Simulation summary

Task: estimate the r2SCAN on r2SCAN+rVV10 geometries result for a Cl atom (in Cl5Ta; bonded to Ta; Cl-Ta 2.32 Å; one of 3 alike) of reacted TaCl5 (inserted into a surface Si-O bond) on dehydrated a-SiO2 (strained, exposed Si sites, 1.4 free OH nm⁻²) (adsorbate coverage of 0.69 per nm²) (remark: one small patch, and a learned potential made the glass; the surface is metastable, as it has a lower form; other products may be lower).
Answer: ground-state q_Bader(Cl) -0.52 e, Bader charge on core-ionised Cl, counting the hole's positive charge 0.10 e, number of electrons gained by the adsorbate on core-hole formation from Bader analysis, which overestimates the charge transfer 0.13 and range of initial-state Cl 2p3/2 core-level shifts among like atoms (max − min) 0.12 eV